First-principles data

r2SCAN predicts that BaSrZrMnO$_{6}$ [Pmmm] (remark: not the ground state; doubtful: it includes the strain energy of another functional's geometry) has a Sr$_{2}$ZrMnO$_{6}$–Ba$_{2}$ZrMnO$_{6}$ mixing energy (P4/mmm endmembers as reference) of 3.371 meV per atom.